Calculated properties

We ran r2SCAN meta-GGA on Al6Co6VNb4TaLi6 (#1) and found that its energy of formation is -0.15 eV per atom. When a PtLa(110) slab (#225) (t_film = 12.6 Å) is calculated with r2SCAN+SOC, the work function is 3.17 eV. We ran r2SCAN meta-GGA on La_Sr in Cu4Sr2GeAs3 (#21) (site fraction 1/6) and found that its substitution energy is -0.89 eV. When a Lu2O2Se(11-20) slab (#164) (t_film = 5.6 Å) is calculated with TM, the ionization potential is 4.33 eV. We ran vdW-DF3-opt2 on Ag2Pd5Nb (#139) and found that its density of states within about 0.4 eV of the Fermi level is 0.490 states/eV per atom. When RbCs2I3Br6 (#12) is calculated with PBEsol+D3(BJ) (remark: doubtful: it includes the strain energy of another functional's geometry), the energy of formation is -1.61 eV per atom. We ran rev-vdW-DF2 on Cl substituting for Se (next to 2 Nb and 1 Rh) in RhNbSe2Te2 (Pm) (1 in 8) and found that its density of states within about 0.4 eV of the Fermi level is 0.337 states/eV per atom. We ran r2SCAN meta-GGA on NiMoSrP2 (#119) and found that its bulk modulus is 87 GPa. When neutral Li_i in ZrLa2O5 (#63) (32-atom simulation cell) is calculated with r2SCAN meta-GGA, the largest shift of a host atom is 0.370 Å. We ran DFT (PBEsol) on a Mn2Ge(10-10) slab (#189) (t_film = 16.7 Å) and found that its mean distance to the nearest neighbour is 2.429 Å, its distance between the film's outermost nuclei is 14.98 Å and its shortest distance between two atoms is 2.353 Å. We ran DFT (PBEsol) on a (001) film of Ca2PtAs2 (about 10 Å thick (on the ordered crystal's own axes)) and found that its density of states within about 0.2 eV of the Fermi level is 0.581 states/eV per atom. When CoHf2Si2 (#12) is calculated with r2SCAN meta-GGA, the volume is 15.4 Å³ per atom.